formula; space group; case; measured; method; remark; net spin moment [Bohr magnetons per atom]
LiMnPO; Pmma; -; -; BEEF-vdW; -; 0.0
tantalum manganese selenide Ta₂MnSe₄; C2/m; spins 120° spiral; -; DFT (LDA); -; 0.0
RuCo3Ag; R3m; at 8 GPa; -; DFT-PBEsol; -; 0.9
barium calcium manganese arsenide BaCaMn₄As₄; Pm; -1% biaxial strain in the (001) plane; -; DFT-PBEsol; doubtful: the result may have an error that comes from the set-up or the analysis; 0.0
Fe-Mn-Pt-Ni compound FeMnPt₄Ni₄; P4mm; -; -; rMS-RPBEl; not the ground state; 1.2
Cr-Ir compound CrIr₇; Fm3̄m; -; -; MS-PBEl; -; 0.2
Cr-Co-Pt compound CrCoPt₂; P4/mmm; +1.5% biaxial strain in the (001) plane; -; HSE12s; doubtful: it relaxed to a cell whose proportions differ from the given one's by over 8%; 1.6
yttrium cobalt phosphide YCo₂P₂; P4/nmm; on the lattice of YRh2P2; -; DFT-r2SCAN; -; 0.2
CaRhF6; R-3m; -; -; DFT-HSE06; -; 0.1
Pd-Ni-Au compound Pd₆NiAu; P4/mmm; spins alternating (110) planes; -; DFT-PBEsol; doubtful; 0.0
L12 CrPt₃; Pm3̄m; -; saturation moment per atom = 0.545 μB (Cu3Au type, 0 K, ordered state); rev-vdW-DF2; -; 0.7
Co-Pd compound CoPd₄; I4/mmm; spins parallel; -; DFT-PBEsol; -; 0.6
manganese boride Mn₃B₄; Immm; -1% biaxial strain in the (010) plane; -; DFT-r2SCAN; -; 0.9
Cr-Ir compound CrIr₃; P6₃/mmc; -; -; DFT (LDA); -; 0.0
iron cobalt boride FeCoB₂; Amm2; +3% biaxial strain in the (100) plane, other dimensions held; -; DFT-PBEsol; doubtful: a reported test of magnetic order or of stability may not show what is said of it; 0.2
RbReO₃Cl; P2₁/m; -; -; HSE12; -; 0.2
Co-Pt-Cu compound CoPt₄Cu₃; I4/mmm; -; -; PBEsol+SOC; -; 0.0
barium manganese fluoride BaMn₂F₆; P3̄1m; spins parallel; -; DFT-PBEsol; -; 1.1
Ag8Fe; I4/mmm; -; -; DFT-PBEsol; not the ground state; 0.3
Cs2RhCl5; P4/mmm; -; -; DFT-PBEsol; -; 0.0
Mn-Co-Ni compound MnCoNi₁₄; Amm2; -; -; optPBE-vdW; -; 0.8
U₂N₂Te; I4/mmm; +5.4% shear strain between [100] and [001]; -; DFT-r2SCAN; -; 0.8
MnCo4Pt; P2/m; -; -; TM; -; 1.7
Fe₂WCSn; P4/mmm; +2% biaxial strain in the (001) plane; -; DFT-HSE06; -; 0.8